First-principles data

With r²SCANh, we obtain for TlGa25SbAs25 [P1] a formation energy from the elements of -0.45 eV/atom.
Calculations on triclinic KHTe2O6F2 [P1, no. 1] with derived from HSE06, and from the study of self-trapping (r²SCAN+rVV10, with the carrier's self-interaction removed), with any spin-orbit correction yield a calculated bandgap with any SOC correction, minus the depth of the hole polaron level of 1.17 eV.